1. the aqueous cleavage of the Si-O bond of SiH(CH3)2-OSiH3 (a cluster model of a silylated oxide or low-k film) by F⁻, 3 further explicit waters, etchant at 1 mol/L, associative path: ωB97M-V/SMD//B3LYP-D4 (remark: this method missed its lab check; the change with temperature is unreliable) Gibbs energy barrier at 80 °C (largest rise from the reactants or any minimum reached first) 81.2 kJ/mol, log10 of the Eyring rate per bond in s⁻¹ (80 °C, 1 mol/L of etchant) 0.9
2. HF2⁻-induced Ge–O bond breaking in the oxidized-SiGe model compound Ge(OH)F2-OSiH3 in water, explicit solvation by 3 further H2O, 1 mol dm⁻³ etchant, by an associative mechanism: ωB97M-V/SMD//B3LYP-D4 (remark: this method missed its lab check; the change with temperature is unreliable) Gibbs energy barrier at 80 °C (largest rise from the reactants or any minimum reached first, even off the path) 45.7 kJ/mol, log10 of the Eyring rate per bond in s⁻¹ (80 °C, 1 mol/L of etchant) 6.1
3. the aqueous cleavage of the Si-N bond of Si(OH)3-NHSiH3 (a cluster model of silicon nitride) by F⁻, 6 further explicit waters, etchant at 1 mol/L, associative path: ωB97M-V/SMD//B3LYP-D4 (remark: this method missed its lab check; the change with temperature is unreliable; ωB97M-V's Si-N barriers are far below those from measured etch rates) Gibbs energy barrier at 80 °C (largest rise from the reactants or any minimum reached first) 59.8 kJ/mol, log10 of the Eyring rate per bond in s⁻¹ (80 °C, 1 mol/L of etchant) 4.0
4. Si–Si oxidation by HO2⁻(aq) in silicon modeled as the Si(SiH3)F2-SiH3 cluster, 1 further explicit water, etchant at 1 mol/L, multistep oxidation: ωB97M-V/SMD//B3LYP-D4 (remark: this method missed its lab check; the change with temperature is unreliable; with so few waters the barrier may be far off) Gibbs energy barrier at 80 °C (largest rise from the reactants or any minimum reached first) 28.1 kJ/mol, log10 of the Eyring rate per bond in s⁻¹ (80 °C, 1 mol/L of etchant) 8.7
5. Y–O bond cleavage in Y(OH)2(H2O)-OY(OH)2(H2O) (a cluster model of Y2O3) by H3PO4 in aqueous solution, 3 extra explicit H2O, [etchant] = 1 M, incoming ligand coordinates to the metal first: ωB97M-V/SMD//B3LYP-D4 (remark: this method missed its lab check; the change with temperature is unreliable; the metal has fewer neighbors than in many solids, so may react far more easily than its film; the metal may hold too few waters; ωB97M-V's barriers on metals are below measured ones; forms with a further bridge, which can be much lower, were left out) Gibbs energy barrier at 80 °C (largest rise from the reactants or any minimum reached first, even off the path) 47.7 kJ/mol, log10 of the Eyring rate per bond in s⁻¹ (80 °C, 1 mol/L of etchant) 5.8, Gibbs energy barrier at 160 °C (largest rise from the reactants or any minimum reached first, even off the path) 48.8 kJ/mol, log10 of the Eyring rate per bond in s⁻¹ (160 °C, 1 mol/L of etchant) 7.1
6. H2O2-mediated oxidation of the Si-Si bond of SiF3-SiF3 (cluster model for Si) in water, stepwise oxidation mechanism, 3 additional explicit waters, etchant concentration 1 mol/L: ωB97M-V/SMD//B3LYP-D4 (remark: this method missed its lab check; the change with temperature is unreliable) Gibbs energy barrier at 80 °C (largest rise from the reactants or any minimum reached first) 28.0 kJ/mol, log10 of the Eyring rate per bond in s⁻¹ (80 °C, 1 mol/L of etchant) 8.7
7. Si–O bond cleavage in SiF3-OSiH3 (a cluster model of SiO2) by HF2⁻ in aqueous solution, explicit solvation by 4 further H2O, 1 mol dm⁻³ etchant, by an associative mechanism: ωB97M-V/SMD//B3LYP-D4 (remark: this method missed its lab check; the change with temperature is unreliable) Gibbs energy barrier at 80 °C (largest rise from the reactants or any minimum reached first, even off the path) 34.5 kJ/mol, log10 of the Eyring rate per bond in s⁻¹ (80 °C, 1 mol/L of etchant) 7.8
8. neutral In–N bond hydrolysis in In(NH2)2(NH3)–NHIn(NH2)2(NH3) (InN cluster model) in water, neat H₂O, hydrolytic route, 3 added explicit H₂O: ωB97M-V/SMD//B3LYP-D4 (remark: this method missed its lab check; the change with temperature is unreliable; the metal has fewer neighbors than in many solids, so may react far more easily than its film; the metal may hold too few waters; ωB97M-V's barriers on metals are below measured ones; forms with a further bridge, which can be much lower, were left out) Gibbs energy barrier at 80 °C (largest rise from the reactants or any minimum reached first) 43.4 kJ/mol, log10 of the Eyring rate per bond in s⁻¹ (80 °C, in pure water) 6.4, Gibbs energy barrier at 160 °C (largest rise from the reactants or any minimum reached first) 44.6 kJ/mol, log10 of the Eyring rate per bond in s⁻¹ (160 °C, in pure water) 7.6
9. aqueous cleavage of the Si-N bond of SiCl(OH)2-NHSiH3 (a cluster model of nitride with leftover Cl) by HO2⁻ (keeping its O-O bond), explicit solvation by 3 further H2O, 1 mol dm⁻³ etchant, by an associative mechanism: ωB97M-V/SMD//B3LYP-D4 (remark: this method missed its lab check; the change with temperature is unreliable; ωB97M-V's Si-N barriers are far below those from measured etch rates) Gibbs energy barrier at 80 °C (largest rise from the reactants or any minimum reached first) 65.9 kJ/mol, log10 of the Eyring rate per bond in s⁻¹ (80 °C, 1 mol/L of etchant) 3.1
10. InCl2(H2O)-NH2 + Br2 reaction in water (In–N bond oxidation, cluster model of InN), stepwise oxidation mechanism, 3 additional explicit waters, etchant concentration 1 mol/L: ωB97M-V/SMD//B3LYP-D4 (remark: this method missed its lab check; the change with temperature is unreliable; rough, as its top isn't a saddle; the metal has fewer neighbors than in many solids, so may react far more easily than its film; the metal may hold too few waters; ωB97M-V's barriers on metals are below measured ones) Gibbs energy barrier at 80 °C (largest rise from the reactants or any minimum reached first) 81.3 kJ/mol, log10 of the Eyring rate per bond in s⁻¹ (80 °C, 1 mol/L of etchant) 0.8
11. the aqueous oxidation of the Si-H bond of Si(OH)3-H by H2SO5, 3 further explicit waters, etchant at 1 mol/L, its parts already together, multistep oxidation: ωB97M-V/SMD//B3LYP-D4 (remark: this method missed its lab check; the change with temperature is unreliable) Gibbs energy barrier at 80 °C (largest rise from the reactants or any minimum reached first) 110.3 kJ/mol, log10 of the Eyring rate per bond in s⁻¹ (80 °C, 1 mol/L of preassociated etchant) -3.4, Gibbs energy barrier at 130 °C (largest rise from the reactants or any minimum reached first) 119.6 kJ/mol, log10 of the Eyring rate per bond in s⁻¹ (130 °C, 1 mol/L of preassociated etchant) -2.6
12. Zn–Se bond cleavage in Zn(OH)(H2O)2-SeH (a cluster model of ZnSe) by OH⁻ in aqueous solution, explicit solvation by 3 extra waters, 1 molar etchant, hydrolytic mechanism: ωB97M-V/SMD//B3LYP-D4 (remark: this method missed its lab check; the change with temperature is unreliable; the metal has fewer neighbors than in many solids, so may react far more easily than its film; the metal may hold too few waters; ωB97M-V's barriers on metals are below measured ones) Gibbs energy barrier at 80 °C (largest rise from the reactants or any minimum reached first) 40.7 kJ/mol, log10 of the Eyring rate per bond in s⁻¹ (80 °C, 1 mol/L of etchant) 6.9
13. the aqueous cleavage of the Si-N bond of SiF3-NHSi(CH3)3 (a cluster model of SiCN) by HF with H3O⁺, 3 further explicit waters, etchant at 1 mol/L, its parts already together, associative path: ωB97M-V/SMD//B3LYP-D4 (remark: this method missed its lab check; the change with temperature is unreliable; another path, with a much lower barrier, may be taken instead; ωB97M-V's Si-N barriers are far below those from measured etch rates) Gibbs energy barrier at 80 °C (largest rise from the reactants or any minimum reached first, even off the path) 69.2 kJ/mol, log10 of the Eyring rate per bond in s⁻¹ (80 °C, 1 mol/L of preassociated etchant) 2.6
14. Si–N bond cleavage in Si(OH)3-N(CH3)SiH3 (a cluster model of SiCN) by HF2⁻ in aqueous solution, explicit solvation by 3 further H2O, 1 mol dm⁻³ etchant, by an associative mechanism: ωB97M-V/SMD//B3LYP-D4 (remark: this method missed its lab check; the change with temperature is unreliable; ωB97M-V's Si-N barriers are far below those from measured etch rates) Gibbs energy barrier at 80 °C (largest rise from the reactants or any minimum reached first) 62.3 kJ/mol, log10 of the Eyring rate per bond in s⁻¹ (80 °C, 1 mol/L of etchant) 3.6
15. oxidation of the Si-Ge linkage of the cluster Si(GeH3)2(OH)-GeH3, modelling SiGe, by aqueous CH₃COOOH in the presence of HF, +3 explicit H2O, [preassociated etchant] = 1 M, stepwise oxidation: ωB97M-V/SMD//B3LYP-D4 (remark: this method missed its lab check; the change with temperature is unreliable; ωB97M-V's barriers for Ge and SiGe are far above those from measured etch rates) Gibbs energy barrier at 80 °C (largest rise from the reactants or any minimum reached first) 96.8 kJ/mol, log10 of the Eyring rate per bond in s⁻¹ (80 °C, 1 mol/L of preassociated etchant) -1.4
16. aqueous oxidation of the Ge-Ge bond of Ge(OGeH3)(GeH3)2-GeH3 (a cluster model of germanium under its native oxide) by peracetic acid, stepwise oxidation mechanism, 3 additional explicit waters, etchant concentration 1 mol/L: ωB97M-V/SMD//B3LYP-D4 (remark: this method missed its lab check; the change with temperature is unreliable; probably too high, as this functional overestimates saddles with a long O-O bond; ωB97M-V's barriers for Ge and SiGe are far above those from measured etch rates) Gibbs energy barrier at 80 °C (largest rise from the reactants or any minimum reached first) 114.0 kJ/mol, log10 of the Eyring rate per bond in s⁻¹ (80 °C, 1 mol/L of etchant) -4.0
17. aqueous Si-Si bond oxidation reaction Si(SiH3)F2-SiH3 + H2O2 (cluster model of silicon), stepwise oxidation mechanism, 2 additional explicit waters, etchant concentration 1 mol/L: ωB97M-V/SMD//B3LYP-D4 (remark: this method missed its lab check; the change with temperature is unreliable) Gibbs energy barrier at 80 °C (largest rise from the reactants or any minimum reached first) 80.2 kJ/mol, log10 of the Eyring rate per bond in s⁻¹ (80 °C, 1 mol/L of etchant) 1.0
18. SiGe cluster model GeH(SiH3)2-H undergoing Ge-H oxidation by aqueous ClO⁻, oxidation in a single elementary step, 1 molar etchant, 3 more waters included explicitly: ωB97M-V/SMD//B3LYP-D4 (remark: this method missed its lab check; the change with temperature is unreliable; B3LYP-D4 and ωB97M-V disagree, so the saddle may be misplaced; only the oxidant's O transfer was searched, and its Cl transfer may be much faster; ωB97M-V's barriers for Ge and SiGe are far above those from measured etch rates) Gibbs energy barrier at 80 °C (largest rise from the reactants or any minimum reached first) 139.9 kJ/mol, log10 of the Eyring rate per bond in s⁻¹ (80 °C, 1 mol/L of etchant) -7.8
19. cleavage of the Si–H bond in the silicon cluster model Si(SiH3)3–H by HF in aqueous solution, explicit solvation by 6 further H2O, 1 mol dm⁻³ etchant, by an associative mechanism: ωB97M-V/SMD//B3LYP-D4 (remark: this method missed its lab check; the change with temperature is unreliable) Gibbs energy barrier at 80 °C (largest rise from the reactants or any minimum reached first) 104.7 kJ/mol, log10 of the Eyring rate per bond in s⁻¹ (80 °C, 1 mol/L of etchant) -2.6
20. Si-Si bond oxidation of SiH(OSiH3)2-SiH3 (cluster model of silicon's native oxide) by H2O2 with HF in aqueous solution, 3 additional explicit water molecules, 1 M preassociated etchant, single-step oxidation: ωB97M-V/SMD//B3LYP-D4 (remark: this method missed its lab check; the change with temperature is unreliable) Gibbs energy barrier at 80 °C (largest rise from the reactants or any minimum reached first) 120.2 kJ/mol, log10 of the Eyring rate per bond in s⁻¹ (80 °C, 1 mol/L of preassociated etchant) -4.9
21. attack of HF(aq) that breaks the Si–N bond of Si(OH)3-NHSiH3 (a cluster representing silicon nitride), explicit solvation by 6 further H2O, 1 mol dm⁻³ etchant, by an associative mechanism: ωB97M-V/SMD//B3LYP-D4 (remark: this method missed its lab check; the change with temperature is unreliable; ωB97M-V's Si-N barriers are far below those from measured etch rates) Gibbs energy barrier at 80 °C (largest rise from the reactants or any minimum reached first) 56.6 kJ/mol, log10 of the Eyring rate per bond in s⁻¹ (80 °C, 1 mol/L of etchant) 4.5
22. the aqueous cleavage of the Si-N bond of SiH(OH)2-NHSiH3 (a cluster model of silicon nitride) by H3PO4 with H3O⁺, 3 further explicit waters, etchant at 1 mol/L, its parts already together, associative path: ωB97M-V/SMD//B3LYP-D4 (remark: this method missed its lab check; the change with temperature is unreliable; ωB97M-V's Si-N barriers are far below those from measured etch rates) Gibbs energy barrier at 80 °C (largest rise from the reactants or any minimum reached first) 31.3 kJ/mol, log10 of the Eyring rate per bond in s⁻¹ (80 °C, 1 mol/L of preassociated etchant) 8.2, Gibbs energy barrier at 160 °C (largest rise from the reactants or any minimum reached first) 46.9 kJ/mol, log10 of the Eyring rate per bond in s⁻¹ (160 °C, 1 mol/L of preassociated etchant) 7.3
23. aqueous H2O2 oxidation, with NH3 participating, of the Si–Ge bond in a cluster mimicking SiGe (SiH2(OH)-GeH3), +3 explicit H2O, [preassociated etchant] = 1 M, stepwise oxidation: ωB97M-V/SMD//B3LYP-D4 (remark: this method missed its lab check; the change with temperature is unreliable; ωB97M-V's barriers for Ge and SiGe are far above those from measured etch rates) Gibbs energy barrier at 80 °C (largest rise from the reactants or any minimum reached first) 56.1 kJ/mol, log10 of the Eyring rate per bond in s⁻¹ (80 °C, 1 mol/L of preassociated etchant) 4.6
24. HF2⁻-mediated Si–N bond breaking in the SiF3-NHSiF3 cluster model of silicon nitride in water, explicit solvation by 3 further H2O, 1 mol dm⁻³ etchant, by an associative mechanism: ωB97M-V/SMD//B3LYP-D4 (remark: this method missed its lab check; the change with temperature is unreliable; ωB97M-V's Si-N barriers are far below those from measured etch rates) Gibbs energy barrier at 80 °C (largest rise from the reactants or any minimum reached first) 36.8 kJ/mol, log10 of the Eyring rate per bond in s⁻¹ (80 °C, 1 mol/L of etchant) 7.4